Computed values

rev-vdW-DF2 gives epsilon-Hf$_{3}$N$_{2}$(11$\bar{2}$0) (d$_{slab}$ = 11.2 Å) an electronic density of states near the Fermi level (within about 0.2 eV) of 0.446 states/eV per atom.
r²SCAN predicts that the (010) surface of W3Re (Immm) (8.9 Å film) has a surface formation energy of 3.4 J/m2.
PBE0 gives alpha-cristobalite GeO$_{2}$ (No. 92) a calculated band-gap energy of 6.1 eV. Measurements on GeO2 (rutile, P42/mnm) find a band gap of 4.68 eV.
WC gives Hg on the Al site (site 3 of 3) in In$_{2}$GaAl$_{3}$N$_{6}$ (No. 8) (Hg doping level: 11.1%) (remark: doubtful: the moment doesn't fit the electron count, so bands are partly filled on this k-mesh) a cell spin magnetic moment of 0.790 μ_B and a max. atomic spin moment m$_{s}$ of 0.171 μ_B.
GGA-PBEsol gives InBiTaSbO$_{8}$ (No. 8) (remark: doubtful) a CBM effective mass of 1.24 m_e.
HSE06@PBE gives a sheet of WMoSe4 (Pm) (4 layers) (remark: doubtful) an electron affinity (EA) of 3.7 eV.
r²SCAN gives LaPtIn(10$\bar{1}$0) (No. 189) (d$_{slab}$ = 19.8 Å) an E$_{vac}$ − E$_{F}$ of 2.9 eV.
r²SCAN gives CuAl$_{4}$(001) (No. 71) (d$_{slab}$ = 7.0 Å) an electronic density of states near the Fermi level (within about 0.2 eV) of 0.398 states/eV per atom.